compound & case & method & remark & result \\
\hline
the reaction CH3CH2CH* → CH3CH2C* + H* on Ir(111) & - & r²SCAN+rVV10//rev-vdW-DF2 & the same calculation in rev-vdW-DF2 missed its lab check; the saddle is mainly another motion than the bond's breaking & forward activation barrier from the adsorbed reactant 0.07 eV \\
the reaction CHNH2* → NH2* + CH* on Si-terminated Mo3Si(110) & - & rev-vdW-DF2 & this method missed its lab check & forward activation barrier from the adsorbed reactant 0.97 eV \\
surface reaction CH$_{3}$C(CH$_{2}$)(CH$_{3}$)N_ads → CH$_{3}$C(CH$_{2}$)CH$_{3}$_ads + N_ads on tetragonal MoSi$_{2}$(110) terminated by both Mo and Si atoms & - & RPBE//rev-vdW-DF2 & - & forward activation barrier from the adsorbed reactant 0.57 eV \\
reaction Ni(iPr-amd)2* → Ni(CH3CH(CH2)NC(CH3)NCH(CH3)CH3)(iPr-amd)* + H* on Al/Ni-terminated NiAl(110) precovered with 7.3 CH3 per nm² & 1.64 nm² cell, iPr-amd: N,N'-diisopropylacetamidinate & rev-vdW-DF2 & this method missed its lab check on clean surfaces' barriers & forward activation barrier from the adsorbed reactant 1.83 eV; transition-state level on the energy profile, with the gas-phase reactant as zero 0.77 eV \\
reaction Mo(N(CH3)2)4* → Mo(N(CH3)2)3* + N(CH3)2* on Mo(110) precovered with 4.6 O per nm² & surface cell area 1.75 nm² & r²SCAN+rVV10//rev-vdW-DF2 & the same calculation in rev-vdW-DF2 missed its lab check on clean surfaces' barriers; the barrier may be too high, as the path starts above the reactants' lowest state; the saddle has no imaginary mode on a rigid slab & forward activation barrier from the adsorbed reactant 0.41 eV; transition-state level on the energy profile, with the gas-phase reactant as zero -3.60 eV; difference in gas-referenced transition-state energy between the covered and clean surfaces (covered − clean) 0.75 eV \\
surface reaction HCOO_ads → CO$_{2}$_ads + H_ads on single-crystal Co(0001) & - & r²SCAN+rVV10//rev-vdW-DF2 & the same calculation in rev-vdW-DF2 missed its lab check & forward activation barrier from the adsorbed reactant 0.90 eV \\
loss of hydrogen to the surface, cyclo[CH$_{2}$CH$_{2}$CH$_{2}$CH$_{2}$CH$_{2}$]* → cyclo[CH$_{2}$CH$_{2}$CH$_{2}$CH$_{2}$CH]* + H*, on Ni-terminated δ-Ni$_{2}$Si(100) (axes b < a < c) & - & r²SCAN+rVV10//rev-vdW-DF2 & the same calculation in rev-vdW-DF2 missed its lab check & forward activation barrier from the adsorbed reactant 0.82 eV; transition-state level on the energy profile, with the gas-phase reactant as zero 0.02 eV \\
reaction Al(N(CH3)2)3* → Al(N(CH3)2)2* + N(CH3)2* on Al/Rh-terminated RhAl(110) precovered with 12.4 F per nm² & surface cell area 1.77 nm² & rev-vdW-DF2 & this method missed its lab check on clean surfaces' barriers; the surface itself rearranges; the layer rearranges into a higher form than its reference, and a lower one may exist; an adsorbed state may be short-lived; the layer has a lower arrangement that the search missed; the layer rearranges into a lower form than its reference; may include a further rebuilding of the surface & forward activation barrier from the adsorbed reactant 0.21 eV \\
ligand-loss step Al(CH$_{3}$CH(CH$_{2}$)CH$_{3}$)3Cl(ad) → Al(CH$_{3}$CH(CH$_{2}$)CH$_{3}$)2Cl(ad) + CH$_{3}$CH(CH$_{2}$)CH$_{3}$(ad) on the Al/Sc-terminated Al$_{3}$Sc(111) slab & - & RPBE//rev-vdW-DF2 & - & forward activation barrier from the adsorbed reactant 0.80 eV \\
the reaction CH3CHC(O)CHCCHCHCH* → CH3CHC(O)CHCCHCHC* + H* on Ru(0001) & - & optB88-vdW//rev-vdW-DF2 & the same calculation in rev-vdW-DF2 missed its lab check & forward activation barrier from the adsorbed reactant 0.31 eV \\
reaction Ru(Me-amd)2(CO)* → Ru(Me-amd)2* + CO* on Ru/Si-terminated CsCl-type RuSi(110) & Me-amd: N,N'-dimethylacetamidinate & optB88-vdW//rev-vdW-DF2 & the same calculation in rev-vdW-DF2 missed its lab check & forward activation barrier from the adsorbed reactant 1.23 eV \\
cyclo[CH(SiCl$_{2}$)CHCHCHCH]* → Cp(ads) + SiCl$_{2}$* on the Si-terminated (10-12) surface of NbSi$_{2}$ & - & RPBE//rev-vdW-DF2 & - & forward activation barrier from the adsorbed reactant 0.57 eV \\
surface reaction CH$_{3}$CH(CH$_{3}$)OH_ads → CH$_{3}$CH(CH$_{2}$)OH_ads + H_ads on single-crystal Cu(111) & - & optB88-vdW//rev-vdW-DF2 & the same calculation in rev-vdW-DF2 missed its lab check & forward activation barrier from the adsorbed reactant 1.57 eV; transition-state level on the energy profile, with the gas-phase reactant as zero 0.95 eV \\
the reaction Me-amd* → CH3NC(CH2)NCH3* + H* on Si-terminated CoSi2(111) & Me-amd: N,N'-dimethylacetamidinate & r²SCAN+rVV10//rev-vdW-DF2 & the same calculation in rev-vdW-DF2 missed its lab check & forward activation barrier from the adsorbed reactant 0.85 eV \\
reaction Si2H6* → 2 SiH3* on Si-terminated C54-TiSi2(111) precovered with 4.4 CH3CH(CH3)O per nm² & surface cell area 1.36 nm² & RPBE//rev-vdW-DF2 & the surface itself rearranges; the layer rearranges into a lower form than its reference; an adsorbed state may be short-lived; the layer has a lower arrangement that the search missed; counts from the reactant's rearranged layer; the top may be too high, as its layer is in a higher form than the reactant's; the search may have missed a lower arrangement of the layer; only an estimate, as no saddle converged; the reactant is unbound in this method, so this means little & forward activation barrier from the adsorbed reactant 2.20 eV \\
the reaction AlCl3F* → AlCl2F* + Cl* on Al/Ir-terminated IrAl(110) & - & rev-vdW-DF2 & this method missed its lab check & forward activation barrier from the adsorbed reactant 0.46 eV \\
reaction of adsorbed Mo(NH$_{2}$)F$_{3}$ to form adsorbed Mo(HF)(NH)F$_{2}$ at the molybdenum/nitrogen-terminated (001) face of beta-phase Mo$_{2}$N & - & rev-vdW-DF2 & this method missed its lab check; only an estimate, as no saddle converged & forward activation barrier from the adsorbed reactant 2.19 eV \\
Rh(c-CCHCHCHCH)(CO)$_{2}$* → Rh(CO)$_{2}$* + c-CCHCHCHCH* on Rh(111) & - & optB88-vdW//rev-vdW-DF2 & the same calculation in rev-vdW-DF2 missed its lab check; a ligand is bound by another atom than usual; the saddle has no imaginary mode on a rigid slab & forward activation barrier from the adsorbed reactant 0.72 eV \\
the reaction SiHI2* → SiHI* + I* on Si-terminated TiSi(210) (axes b < c < a) & - & optB88-vdW//rev-vdW-DF2 & the same calculation in rev-vdW-DF2 missed its lab check; a bond is so stretched that an adsorbate may be little more than its pieces; the path may not begin at the reactant's pose & forward activation barrier from the adsorbed reactant 0.12 eV \\
F atom transfer from adsorbed Al(CH$_{3}$)ClF to the Al-terminated Al$_{3}$Ti(110) surface, leaving Al(CH$_{3}$)Cl* & - & rev-vdW-DF2 & this method missed its lab check & forward activation barrier from the adsorbed reactant 0.56 eV; transition-state level on the energy profile, with the gas-phase reactant as zero -1.25 eV \\
bond scission in adsorbed AlH(N(CH$_{3}$)$_{2}$) yielding the adsorbates AlH and N(CH$_{3}$)$_{2}$ on the W(110) facet & - & RPBE//rev-vdW-DF2 & - & forward activation barrier from the adsorbed reactant 0.66 eV \\
F atom transfer from adsorbed SiF$_{4}$ to the Si-terminated NiSi$_{2}$(111) surface, leaving SiF$_{3}$* & - & RPBE//rev-vdW-DF2 & - & forward activation barrier from the adsorbed reactant 1.26 eV; transition-state level on the energy profile, with the gas-phase reactant as zero 1.34 eV \\
the reaction Al(Me-amd)Cl2* → AlCl2* + Me-amd* on Al-terminated RuAl(100) & Me-amd: N,N'-dimethylacetamidinate & r²SCAN+rVV10//rev-vdW-DF2 & the same calculation in rev-vdW-DF2 missed its lab check & forward activation barrier from the adsorbed reactant 1.76 eV; transition-state level on the energy profile, with the gas-phase reactant as zero -0.71 eV \\
SiFN(CH$_{3}$)$_{2}$* → N(CH$_{3}$)$_{2}$* + SiF* step on the Si-terminated PtSi(011) surface, indexed with b < a < c & - & r²SCAN+rVV10//rev-vdW-DF2 & the same calculation in rev-vdW-DF2 missed its lab check & forward activation barrier from the adsorbed reactant 0.68 eV \\
AlBr$_{2}$Cl* → AlBrCl* + Br* step on the Al-terminated γ-TiAl(110) slab & - & optB88-vdW//rev-vdW-DF2 & the same calculation in rev-vdW-DF2 missed its lab check & forward activation barrier from the adsorbed reactant 0.12 eV; transition-state level on the energy profile, with the gas-phase reactant as zero -1.96 eV \\
reaction Ta(N(CH3)2)3(NH3)* → Ta(HN(CH3)2)(N(CH3)2)2(NH2)* on N-terminated ε-TaN(10-11) & - & RPBE//rev-vdW-DF2 & - & forward activation barrier from the adsorbed reactant 0.85 eV \\
reaction AlH2(Cp)* → AlH2* + (Cp)* on Al-terminated θ-CuAl2(001) & - & optB88-vdW//rev-vdW-DF2 & the same calculation in rev-vdW-DF2 missed its lab check & forward activation barrier from the adsorbed reactant 0.15 eV; transition-state level on the energy profile, with the gas-phase reactant as zero -1.61 eV \\
CH$_{3}$CH$_{2}$C* dissociation to CH$_{3}$CHC* + H* on Si-terminated IrSi(011) (cell axes ordered b < a < c) & - & RPBE//rev-vdW-DF2 & - & forward activation barrier from the adsorbed reactant 1.20 eV \\